First-principles data

| crystal | symmetry | method | long-wavelength birefringence in the independent-particle approximation | independent-particle refractive index in the long-wavelength limit |
|---|---|---|---|---|
| ScKO2 | R-3m, no. 166 | r²SCAN+rVV10 with independent particles and HSE06's gap, at long wavelengths | 0.081 | 1.86 |
| InBa2O3Cl | P4/nmm, no. 129 | r²SCAN with independent particles and G0W0's gap, at long wavelengths | 0.003 | 1.89 |